First-principles data

According to HSEsol, Hf1 Ta2 W8 in C2/m, #12 has a N(E) within ~0.4 eV of EF of 0.414 states/eV per atom. At the HSE level, Sr4As2ClBr in P-1 (at 6 GPa) shows a computed band-gap energy of 0.81 eV. According to r²SCAN, tin in P6/mmm, #191 has a N(E) within ~0.2 eV of EF of 0.456 states/eV per atom and an average band velocity magnitude at EF of 15.02 10⁵ m/s. According to SOGGA, In2Al4As5P in P3m1 (remark: doubtful) has an εs of 12.9. According to MACE-MPA-0 (machine-learned potential), Cd1 Mg1 Se4 Zn2 in I4̄2m, #121 has a cell volume per atom of 26.1 A^3/atom. According to rVV10, tetradymite-type Bi₂Te₂Se in R3̄m, #166 (ε_[112̄0] = +1.5%, uniaxial) has a strain energy of 1.160 meV/atom and a uniaxial normal stress (compression negative) of 0.716 GPa. According to r²SCAN, CsRbOsCl4Br2 in I-4m2 (remark: doubtful: the run may have ended in a false, metastable or unconverged electronic or spin state) has a min. optical phonon freq. at Γ (imag. as negative) of -146.1 cm^-1. At the optB88-vdW level, Zr4IrZn3 in Pmmm (remark: doubtful: it includes the strain energy of another functional's geometry) shows a ΔEf of -0.47 eV atom⁻¹.